Relaxed structures from a DFT study of N on O's site near the interface of amorphous HfO2 on amorphous InGaZn4O7

They can include metastable forms and reference structures, such as a clean host or a free molecule. Learned potentials proposed many of the starting structures, and made any amorphous part.

A periodic cell (Ga11Hf40In11NO156Zn44, charge +3), relaxed in r2SCAN:
263
Lattice="11 0 0 0 11 0 0 0 26.5684" pbc="T T T"
O 5.034 3.251 0.22
O 4.726 0.636 0.576
O 10.842 7.006 0.633
O 3.036 6.697 0.68
In 1.369 2.675 0.77
Zn 10.894 10.947 0.93
O 9.662 9.482 1.037
O 6.294 9.087 1.052
O 1.858 9.937 1.13
Zn 7.255 7.271 1.208
O 1.526 4.626 1.388
Zn 5.919 2.013 1.481
O 6.169 5.677 1.453
Zn 2.716 8.365 1.741
In 7.908 10.436 1.661
Zn 3.297 0.19 1.858
O 10.759 1.679 1.918
Zn 4.359 5.974 2
O 7.705 1.443 2.233
Zn 10.126 7.925 2.244
O 2.535 1.904 2.382
Ga 9.189 2.404 2.739
O 8.855 4.18 2.676
Zn 6.885 4.482 2.78
O 8.334 7.388 2.846
O 4.135 7.756 2.911
Zn 5.475 9.03 2.939
O 5.519 3.155 2.962
Zn 1.394 5.219 3.176
Zn 0.891 1.883 3.636
O 3.407 5.396 3.631
O 0.077 6.569 3.643
O 6.983 10.028 3.621
In 3.627 3.21 3.74
O 4.039 10.546 3.652
O 10.273 9.222 3.957
In 8.983 5.787 4.15
Zn 5.732 0.399 4.394
O 9.9 1.888 4.448
O 1.598 3.569 4.353
O 2.181 8.408 4.507
Zn 8.243 8.834 4.621
O 7.093 4.894 4.703
Ga 3.524 6.963 4.73
Zn 10.168 10.988 4.728
Ga 0.403 7.994 4.796
O 1.345 0.386 5.007
Ga 2.804 10.108 4.993
O 4.799 2.02 5.13
Zn 6.205 3.357 5.399
O 5.054 7.423 5.643
O 8.254 7.245 5.704
O 10.021 4.995 5.842
Zn 0.997 4.698 5.881
Zn 9.503 3.107 6.059
Zn 6.498 6.159 6.137
O 8.888 10.377 6.069
O 2.382 6.101 6.226
O 6.038 10.864 6.319
Ga 1.183 1.385 6.606
O 0.094 7.909 6.589
O 7.727 2.424 6.668
Zn 5.374 9.008 6.722
O 3.421 9.743 6.713
Ga 7.697 0.523 6.91
Zn 4.637 1.204 6.857
O 0.419 3.017 6.878
O 5.312 4.51 6.858
In 9.438 6.573 7.341
Zn 10.219 9.574 7.367
O 2.797 1.225 7.461
Zn 3.684 5.258 7.514
O 0.079 0.33 7.652
Zn 1.859 7.529 7.658
O 7.615 5.51 7.954
O 6.349 8.324 8.298
In 6.576 3.631 8.369
Ga 2.682 10.479 8.402
O 5.234 2.004 8.527
O 7.719 0.267 8.717
Zn 0.625 3.866 8.694
O 10.726 5.587 8.706
O 9.413 8.391 8.726
O 1.469 9.112 8.749
O 3.442 6.885 8.832
O 2.586 4.152 8.878
Zn 3.296 2.36 9.224
Ga 0.256 0.915 9.415
Zn 4.639 8.334 9.389
O 4.219 10.238 9.517
Zn 5.781 0.523 9.613
In 6.749 6.421 9.608
O 2.046 0.733 9.839
O 10.734 2.587 9.847
In 7.718 9.329 9.764
O 5.33 4.882 9.995
In 10.963 8.936 10.284
O 10.121 10.859 10.349
Zn 8.288 1.37 10.392
O 7.379 3.128 10.375
In 3.285 5.479 10.457
Ga 10.32 5.892 10.458
O 6.071 7.987 10.803
O 8.463 6.101 10.857
O 4.05 2.11 11.048
O 0.599 7.102 10.998
O 6.946 10.974 11.079
Zn 5.583 3.35 11.336
O 8.952 8.844 11.471
In 3.373 10.988 11.48
Zn 8.448 4.246 11.621
O 10.455 4.54 11.73
Zn 10.832 2.609 11.819
O 1.63 9.78 11.885
O 2.294 4.577 12.11
O 3.745 6.87 12.075
Zn 2.112 7.936 12.093
O 9.114 1.609 12.249
Zn 9.374 10.62 12.199
Zn 2.766 2.644 12.468
Zn 8.309 7.362 12.518
Ga 5.193 7.954 12.503
O 4.726 9.732 12.52
Zn 6.371 10.777 12.925
O 1.015 1.787 13.14
O 5.17 4.013 13.14
Zn 0.599 5.473 13.066
O 6.534 7.033 13.405
O 3.76 0.936 13.456
Zn 1.058 10.805 13.547
O 8.214 4.108 13.557
Zn 3.53 5.134 13.605
O 1.401 7.198 13.72
O 6.565 1.605 13.754
Ga 8.289 2.27 13.815
O 9.573 6.66 13.839
O 10.228 9.998 13.828
Zn 6.501 5.073 13.987
Zn 10.735 8.143 14.285
O 7.168 9.595 14.276
O 3.01 3.209 14.431
Zn 4.075 10.321 14.633
Hf 4.861 2.245 14.683
O 0.006 4.322 14.672
O 4.5 8.33 14.743
O 2.1 9.968 15.004
O 9.309 1.489 15.125
Hf 1.183 2.773 15.082
Hf 9.308 5.28 15.326
Hf 8.766 10.34 15.338
O 3.145 5.868 15.396
Hf 2.561 7.802 15.363
Hf 6.521 7.863 15.485
O 7.294 5.911 15.611
O 4.821 0.713 16.043
O 5.221 3.813 15.989
O 0.64 7.905 16.105
O 8.491 8.34 16.062
O 8.277 3.761 16.224
O 0.813 1.262 16.275
O 7.609 0.422 16.601
O 10.287 10.006 16.579
O 1.991 3.492 16.851
O 5.338 6.484 17.002
O 5.919 9.048 17.028
Hf 1.314 10.325 16.99
Hf 3.535 4.789 17.092
O 9.832 6.014 17.136
Hf 8.853 2.041 17.175
O 2.887 8.733 17.196
Hf 6.669 4.652 17.348
Hf 10.084 8.035 17.386
Hf 5.898 0.025 17.68
O 10.319 3.474 18.06
Hf 4.488 7.894 18.172
O 2.089 0.554 18.343
O 7.319 2.767 18.283
O 10.144 0.964 18.364
Hf 1.019 2.228 18.356
O 4.963 4.205 18.49
O 3.044 6.209 18.454
O 0.338 9.305 18.646
O 7.726 5.787 18.765
O 8.77 8.578 18.893
O 4.729 9.835 18.97
O 7.48 0.13 19.084
O 5.189 1.431 19.237
Hf 9.656 5.063 19.169
O 2.327 3.692 19.316
O 0.351 6.709 19.397
Hf 9.374 10.528 19.596
O 5.586 7.308 19.842
Hf 4.226 3.158 20.058
Hf 1.871 5.526 20.17
Hf 7.672 7.489 20.171
Hf 7.214 1.911 20.258
O 8.651 3.568 20.365
Hf 1.085 8.636 20.374
O 0.569 1.906 20.454
Hf 4.388 10.893 20.582
O 10.944 4.56 20.776
O 2.453 10.129 20.78
O 8.965 1.04 20.894
O 9.01 6.295 20.949
O 2.706 7.414 20.852
O 3.314 1.594 21.045
O 10.946 10.245 21.093
O 5.935 3.329 21.162
O 3.59 4.792 21.342
O 8.464 9.398 21.282
O 6.18 0.49 21.502
Hf 9.984 2.682 21.532
Hf 1.546 0.722 21.707
Hf 4.724 7.296 21.715
O 4.881 9.327 21.824
O 0.038 7.846 22.061
O 6.816 7.797 22.078
O 1.422 5.668 22.417
Hf 10.209 5.789 22.497
Hf 6.849 9.874 22.476
O 7.97 2.513 22.779
O 5.737 5.843 22.842
O 1.774 2.744 22.917
Hf 6.574 4.005 23.001
Hf 10.075 9.796 22.962
O 10.936 0.951 23.065
O 10.364 3.808 23.246
Hf 2.893 4.324 23.206
Hf 1.587 7.505 23.419
O 3.613 7.504 23.445
O 1.471 9.597 23.372
O 3.241 0.756 23.462
O 8.31 5.417 23.523
O 8.377 10.828 23.513
O 4.697 3.469 23.778
O 8.962 8.157 23.762
Hf 7.157 7.085 24.076
O 6.304 9.009 24.359
Hf 0.455 2.374 24.524
O 10.899 6.521 24.473
N 3.113 0.423 24.635
O 5.793 0.852 24.583
Hf 7.866 1.417 24.622
O 2.636 5.588 24.824
Zn 9.173 4.099 24.944
O 10.636 9.716 25.046
O 7.185 3.542 25.056
O 9.57 2.092 25.285
Hf 4.378 2.158 25.323
O 2.436 2.799 25.418
O 5.648 6.414 25.411
O 1.715 7.908 25.44
Hf 1.721 9.971 25.449
Hf 3.882 7.267 25.45
Hf 9.86 7.977 25.671
O 0.126 4.067 25.802
O 3.856 9.284 25.793
Hf 5.737 10.22 25.919
O 0.921 0.851 26.049
O 8.084 7.178 26.012
O 7.548 0.15 26.275
Zn 6.143 4.723 26.282
Hf 1.161 5.785 26.322

A periodic cell (Ga11Hf40In11NO156Zn44, charge -1), relaxed in r2SCAN:
263
Lattice="11 0 0 0 11 0 0 0 26.5684" pbc="T T T"
O 4.39 8.582 0.21
O 10.93 7.118 0.553
O 2.929 6.47 0.677
In 1.485 2.493 0.84
O 6.774 8.962 0.938
O 9.698 9.508 0.863
Zn 7.339 7.114 1.118
Zn 0.163 10.77 1.062
O 6.175 5.558 1.334
Zn 5.919 1.816 1.399
O 1.261 4.457 1.477
Zn 2.834 8.358 1.482
In 7.958 10.53 1.575
O 5.249 10.986 1.611
O 1.802 9.922 1.655
Zn 3.349 0.058 2.024
O 10.876 1.566 2.044
Zn 4.42 6.028 1.967
Zn 10.164 7.95 2.169
O 7.823 1.452 2.32
O 2.649 1.85 2.459
Zn 5.542 9.126 2.525
O 5.443 3.222 2.627
O 8.919 4.128 2.686
Zn 6.945 4.373 2.694
Ga 9.322 2.362 2.783
O 8.437 7.25 2.792
O 4.243 7.788 2.91
Zn 1.476 5.158 3.214
O 3.452 5.404 3.615
O 7.061 9.953 3.602
Zn 1.018 1.806 3.706
In 3.745 3.199 3.727
O 0.127 6.496 3.665
O 10.257 9.169 3.919
O 3.982 10.587 3.984
In 9.064 5.708 4.125
Zn 5.775 0.242 4.345
O 1.726 3.502 4.445
Zn 8.21 8.672 4.439
O 9.961 1.877 4.53
O 7.109 4.88 4.635
Ga 3.626 7.03 4.614
O 2.197 8.336 4.602
Zn 10.13 10.94 4.713
Ga 0.407 7.954 4.767
O 5.023 2.057 5.045
O 1.27 0.293 5.097
Ga 2.746 10.03 5.142
Zn 6.361 3.36 5.455
O 8.283 7.199 5.679
O 5.046 7.366 5.741
Zn 1.056 4.678 5.91
O 10.057 4.96 5.875
Zn 9.563 3.067 6.104
Zn 6.539 6.141 6.098
O 8.91 10.407 6.125
O 2.383 6.083 6.273
O 6.012 10.844 6.377
Ga 1.186 1.353 6.638
O 0.095 7.939 6.579
O 7.767 2.426 6.74
Zn 5.368 8.99 6.737
Zn 4.676 1.288 6.77
Ga 7.686 0.506 6.937
O 0.463 2.996 6.935
O 5.357 4.504 6.878
O 3.296 9.507 6.879
In 9.474 6.579 7.329
O 2.854 1.146 7.41
Zn 10.207 9.57 7.372
Zn 3.721 5.306 7.479
Zn 2.002 7.675 7.535
O 0.121 0.299 7.72
O 7.634 5.532 7.978
In 6.594 3.651 8.406
O 6.352 8.353 8.351
O 5.237 2.021 8.503
Ga 2.663 10.469 8.462
Zn 0.649 3.895 8.719
O 10.688 5.577 8.74
O 7.701 0.278 8.754
O 3.502 6.908 8.841
O 9.41 8.398 8.76
O 1.471 9.089 8.843
O 2.61 4.157 8.886
Zn 3.323 2.367 9.202
Ga 0.241 0.939 9.45
Zn 4.636 8.371 9.452
Zn 5.748 0.55 9.627
In 6.731 6.469 9.605
O 4.197 10.264 9.592
O 2.044 0.784 9.839
O 10.674 2.611 9.815
In 7.711 9.352 9.803
O 5.345 4.903 10.027
In 10.956 8.956 10.318
Zn 8.266 1.361 10.436
O 7.368 3.128 10.402
In 3.29 5.525 10.447
O 10.105 10.894 10.397
Ga 10.276 5.928 10.471
O 8.425 6.135 10.88
O 6.048 8.005 10.861
O 4.072 2.113 11.038
O 0.535 7.119 11.082
O 6.902 10.994 11.103
Zn 5.571 3.369 11.36
O 8.938 8.877 11.504
In 3.321 10.995 11.528
Zn 8.403 4.281 11.637
O 10.404 4.562 11.726
Zn 10.751 2.639 11.776
O 1.576 9.8 11.92
O 2.274 4.609 12.067
O 3.706 6.905 12.091
Zn 2.059 7.963 12.188
O 9.069 1.608 12.306
Zn 9.407 10.636 12.26
Zn 2.728 2.68 12.384
Zn 8.295 7.4 12.553
Ga 5.161 7.96 12.583
O 4.707 9.752 12.581
O 1.007 1.825 12.957
Zn 6.37 10.795 12.954
Zn 0.544 5.465 13.075
O 5.126 4.028 13.159
O 6.544 7.038 13.42
O 3.697 0.945 13.455
O 8.156 4.113 13.555
Zn 3.461 5.13 13.612
Zn 1.038 10.867 13.69
O 6.524 1.632 13.787
O 1.383 7.124 13.787
Ga 8.258 2.284 13.884
O 9.546 6.667 13.876
O 10.201 9.974 13.888
Zn 6.46 5.099 13.979
O 7.162 9.602 14.285
O 2.926 3.214 14.376
Zn 10.737 8.124 14.355
O 10.91 4.269 14.622
Zn 4.065 10.273 14.603
Hf 4.783 2.252 14.678
O 4.513 8.218 14.715
O 2.175 9.72 14.873
Hf 1.113 2.693 14.979
O 9.316 1.536 15.191
Hf 9.257 5.258 15.337
O 3.095 5.761 15.432
Hf 2.577 7.721 15.436
Hf 8.741 10.326 15.39
Hf 6.5 7.859 15.543
O 0.979 0.851 15.584
O 7.244 5.901 15.609
O 4.745 0.702 16.016
O 5.071 3.776 16.034
O 8.462 8.35 16.118
O 8.17 3.753 16.214
O 0.643 7.943 16.17
O 7.518 0.475 16.536
O 10.248 9.996 16.643
O 1.81 3.318 16.794
Hf 1.306 10.283 16.872
O 5.364 6.596 17.016
O 5.864 9.124 17.016
Hf 3.357 4.647 17.131
O 9.797 6.029 17.1
Hf 8.706 2.076 17.241
O 2.904 8.803 17.185
Hf 6.583 4.726 17.378
Hf 10.107 8.022 17.499
Hf 5.828 0.094 17.67
O 1.926 0.717 18.073
O 10.224 3.526 18.06
Hf 4.457 7.94 18.207
O 10.142 1.039 18.294
O 7.221 2.888 18.336
O 2.947 6.257 18.301
Hf 0.882 2.32 18.515
O 4.862 4.293 18.497
O 7.67 5.812 18.717
O 0.351 9.377 18.664
O 8.734 8.686 18.916
O 7.483 0.33 19
O 4.716 9.902 18.973
O 5.06 1.516 19.198
O 2.287 3.835 19.194
Hf 9.55 5.134 19.182
O 0.21 6.807 19.265
Hf 9.334 10.624 19.583
O 5.619 7.444 19.846
Hf 4.155 3.261 20.095
Hf 1.8 5.695 20.09
Hf 7.187 2.022 20.339
Hf 7.64 7.739 20.327
O 8.634 3.659 20.381
Hf 1.072 8.832 20.42
O 0.611 2.021 20.511
Hf 4.331 0.008 20.554
O 2.733 7.593 20.591
O 2.37 10.366 20.55
O 10.926 4.69 20.743
O 8.963 1.15 20.852
O 8.945 6.427 20.938
O 5.867 3.456 21.096
O 10.855 10.385 21.064
O 3.309 1.705 21.185
O 3.517 5.001 21.199
O 8.332 9.542 21.277
O 6.137 0.542 21.424
Hf 10.001 2.772 21.571
Hf 4.655 7.417 21.688
Hf 1.56 0.753 21.865
O 4.664 9.482 21.893
O 10.916 8.02 22.065
O 6.67 8.038 22.179
O 1.37 5.983 22.312
Hf 10.182 5.926 22.483
O 5.717 5.923 22.633
O 7.79 2.557 22.657
Hf 6.523 10.09 22.763
O 10.801 1.174 22.949
O 1.653 3.267 22.929
Hf 9.849 9.899 22.86
Hf 6.477 4.094 22.982
O 1.66 9.739 22.977
O 10.245 3.971 23.205
Hf 2.897 4.673 23.157
O 8.235 5.525 23.444
O 3.529 7.318 23.368
Hf 1.499 7.756 23.488
O 4.577 3.522 23.627
O 8.243 10.914 23.565
O 2.332 1.042 23.785
O 8.784 8.303 23.795
Hf 7.067 7.108 24.106
O 5.705 0.619 24.207
Hf 0.487 2.489 24.502
O 10.911 6.735 24.471
O 5.973 8.904 24.519
Hf 7.71 1.539 24.657
O 10.768 9.656 24.706
Hf 4.024 1.858 24.929
Zn 9.089 4.184 24.899
O 2.418 5.706 24.863
O 7.15 3.606 24.97
Hf 1.887 10.485 25.032
O 9.502 2.116 25.104
O 5.562 6.136 25.257
O 2.12 8.431 25.311
Hf 3.872 7.191 25.488
O 2.335 2.975 25.568
Hf 9.824 8.114 25.641
O 10.921 4.14 25.735
N 3.62 0.089 25.91
O 8.163 7.007 25.912
O 0.76 0.891 26.058
Hf 5.49 10.201 26.098
O 7.227 0.441 26.329
Zn 5.875 4.444 26.264
O 5.082 2.682 26.415
Hf 1.064 5.636 26.415

A periodic cell (Ga11Hf40In11NO156Zn44, charge -1), relaxed in r2SCAN:
263
Lattice="11 0 0 0 11 0 0 0 26.5684" pbc="T T T"
O 4.365 8.598 0.178
O 10.925 7.138 0.565
O 2.923 6.464 0.661
In 1.449 2.552 0.812
O 9.666 9.511 0.889
O 6.706 8.976 0.996
Zn 0.122 10.785 1.038
Zn 7.305 7.153 1.154
O 6.181 5.562 1.339
Zn 5.944 1.849 1.424
Zn 3.318 0.166 1.488
O 1.249 4.494 1.466
Zn 2.842 8.365 1.517
O 5.276 0.028 1.603
O 1.778 9.919 1.554
In 7.926 10.523 1.615
O 10.879 1.577 2.023
Zn 4.418 6.015 1.963
Zn 10.165 7.963 2.187
O 7.831 1.474 2.306
O 2.667 1.832 2.374
Zn 5.427 9.249 2.641
O 5.471 3.24 2.657
O 8.941 4.135 2.692
Zn 6.968 4.4 2.704
Ga 9.334 2.367 2.788
O 8.44 7.254 2.808
O 4.231 7.761 2.893
Zn 1.483 5.153 3.217
O 3.455 5.38 3.608
O 7.099 9.987 3.631
Zn 1.063 1.741 3.657
In 3.743 3.166 3.695
O 0.14 6.496 3.67
O 10.277 9.167 3.93
O 4.138 10.445 4.015
In 9.086 5.71 4.135
Zn 5.827 0.289 4.389
O 1.733 3.461 4.409
Zn 8.212 8.663 4.441
O 9.977 1.86 4.524
O 7.133 4.882 4.646
Ga 3.633 7.008 4.611
O 2.213 8.327 4.596
Zn 10.134 10.934 4.712
Ga 0.428 7.952 4.775
O 1.341 0.288 5.073
O 5.019 2.057 5.056
Ga 2.812 10.013 5.113
Zn 6.358 3.368 5.452
O 8.307 7.198 5.688
O 5.064 7.361 5.727
Zn 1.086 4.652 5.891
O 10.085 4.949 5.875
Zn 9.588 3.057 6.096
Zn 6.558 6.144 6.104
O 8.941 10.411 6.146
O 2.408 6.066 6.255
O 6.043 10.851 6.415
Ga 1.226 1.341 6.617
O 0.124 7.928 6.587
O 7.788 2.427 6.741
Zn 5.38 8.992 6.719
Zn 4.702 1.285 6.789
O 0.496 2.981 6.923
O 5.379 4.503 6.886
O 3.306 9.49 6.883
Ga 7.719 0.51 6.956
In 9.501 6.57 7.332
O 2.881 1.143 7.42
Zn 10.238 9.561 7.378
Zn 3.737 5.296 7.478
Zn 2.035 7.68 7.524
O 0.169 0.286 7.71
O 7.66 5.527 7.979
O 6.372 8.349 8.34
In 6.623 3.647 8.406
O 5.261 2.023 8.518
Ga 2.68 10.462 8.462
Zn 0.67 3.884 8.708
O 10.71 5.564 8.741
O 7.733 0.282 8.772
O 3.521 6.902 8.834
O 9.431 8.392 8.764
O 2.631 4.152 8.887
O 1.494 9.08 8.855
Zn 3.341 2.361 9.207
Ga 0.265 0.932 9.443
Zn 4.656 8.37 9.434
Zn 5.768 0.547 9.636
In 6.75 6.468 9.599
O 4.217 10.26 9.594
O 2.065 0.78 9.845
O 10.697 2.604 9.81
In 7.73 9.349 9.802
O 5.365 4.904 10.034
In 10.975 8.951 10.321
Zn 8.286 1.356 10.447
O 7.386 3.124 10.408
In 3.31 5.522 10.445
O 10.134 10.892 10.402
Ga 10.296 5.92 10.469
O 8.444 6.132 10.878
O 6.068 8.006 10.852
O 4.088 2.11 11.046
O 0.551 7.112 11.085
O 6.919 10.989 11.112
Zn 5.586 3.367 11.361
O 8.958 8.879 11.507
In 3.339 10.99 11.53
Zn 8.422 4.277 11.634
O 10.422 4.553 11.724
Zn 10.771 2.629 11.772
O 1.595 9.796 11.928
O 2.294 4.606 12.068
O 3.725 6.903 12.089
Zn 2.078 7.958 12.182
O 9.089 1.601 12.312
Zn 9.432 10.631 12.268
Zn 2.742 2.674 12.388
Zn 8.314 7.397 12.545
Ga 5.181 7.959 12.57
O 4.727 9.749 12.585
O 1.021 1.819 12.964
Zn 6.392 10.791 12.964
Zn 0.567 5.455 13.07
O 5.14 4.023 13.165
O 6.563 7.044 13.415
O 3.714 0.941 13.462
O 8.169 4.107 13.551
Zn 3.474 5.121 13.62
Zn 1.055 10.864 13.695
O 6.539 1.628 13.797
O 1.401 7.117 13.782
Ga 8.273 2.277 13.886
O 9.561 6.664 13.868
O 10.217 9.969 13.904
Zn 6.473 5.104 13.967
O 7.181 9.605 14.305
O 2.939 3.21 14.379
Zn 10.753 8.115 14.354
O 10.925 4.261 14.619
Zn 4.082 10.27 14.604
Hf 4.797 2.251 14.684
O 4.533 8.218 14.72
O 2.189 9.721 14.876
Hf 1.128 2.686 14.985
O 9.328 1.532 15.199
Hf 9.264 5.248 15.316
O 3.105 5.757 15.442
Hf 2.596 7.719 15.424
Hf 8.766 10.314 15.415
Hf 6.522 7.861 15.543
O 0.987 0.847 15.602
O 7.249 5.898 15.601
O 4.762 0.699 16.023
O 5.074 3.773 16.046
O 8.48 8.342 16.131
O 8.172 3.749 16.207
O 0.661 7.932 16.165
O 7.542 0.462 16.563
O 10.269 9.981 16.68
O 1.825 3.312 16.802
Hf 1.325 10.265 16.879
O 5.376 6.591 17.018
O 5.885 9.118 17.031
Hf 3.362 4.654 17.145
O 9.793 6.012 17.076
Hf 8.722 2.082 17.238
O 2.929 8.792 17.173
Hf 6.592 4.727 17.371
Hf 10.141 7.99 17.514
Hf 5.836 0.09 17.679
O 1.932 0.699 18.093
O 10.232 3.514 18.058
Hf 4.476 7.941 18.202
O 10.141 1.028 18.31
O 7.233 2.883 18.335
O 2.96 6.262 18.335
Hf 0.889 2.307 18.518
O 4.874 4.302 18.502
O 7.681 5.821 18.714
O 0.436 9.306 18.669
O 8.774 8.674 18.938
O 7.466 0.311 19.032
O 4.708 9.908 18.982
O 5.077 1.521 19.209
O 2.288 3.836 19.199
Hf 9.56 5.128 19.172
O 0.171 6.716 19.215
Hf 9.316 10.627 19.598
O 5.617 7.44 19.854
Hf 4.163 3.271 20.096
Hf 1.783 5.685 20.102
Hf 7.186 2.028 20.342
Hf 7.646 7.726 20.322
O 8.633 3.656 20.387
O 0.6 2.022 20.512
Hf 1.1 8.879 20.466
Hf 4.353 0.021 20.571
O 2.389 10.395 20.612
O 2.701 7.576 20.655
O 10.914 4.68 20.763
O 8.957 1.154 20.865
O 8.931 6.409 20.951
O 5.872 3.463 21.106
O 10.838 10.393 21.062
O 3.325 1.726 21.179
O 3.495 4.967 21.235
O 8.317 9.543 21.292
O 6.142 0.557 21.455
Hf 9.992 2.777 21.578
Hf 4.664 7.405 21.703
Hf 1.573 0.81 21.89
O 4.695 9.474 21.888
O 10.923 7.982 22.055
O 6.685 8.015 22.184
O 1.362 5.926 22.339
Hf 10.165 5.925 22.496
O 5.721 5.916 22.647
O 7.798 2.567 22.671
Hf 6.57 10.062 22.739
O 1.622 3.144 22.882
Hf 9.892 9.9 22.888
O 10.804 1.152 22.983
Hf 6.468 4.089 22.996
O 1.543 9.722 22.988
O 10.246 3.964 23.227
Hf 2.842 4.582 23.167
O 3.553 7.369 23.386
O 8.242 5.522 23.475
Hf 1.514 7.712 23.479
O 4.564 3.508 23.631
O 8.263 10.919 23.56
O 2.446 0.951 23.77
O 8.812 8.298 23.797
Hf 7.077 7.112 24.126
O 5.691 0.625 24.249
Hf 0.437 2.495 24.52
O 10.917 6.744 24.492
O 6.027 8.926 24.521
Hf 7.703 1.523 24.663
O 2.403 5.712 24.828
O 10.735 9.715 24.779
Hf 4.043 1.85 24.941
Zn 9.069 4.19 24.918
O 7.131 3.596 24.981
Hf 1.856 10.471 25.034
O 9.481 2.132 25.139
O 5.567 6.146 25.266
O 2.103 8.428 25.297
O 2.319 2.989 25.505
Hf 3.867 7.184 25.49
Hf 9.817 8.134 25.666
O 10.911 4.151 25.754
O 8.146 7.049 25.94
N 3.596 0.113 25.996
O 0.757 0.92 26.038
Hf 5.521 10.19 26.113
O 7.266 0.403 26.319
Zn 5.878 4.45 26.278
O 5.066 2.695 26.443
Hf 1.055 5.673 26.401
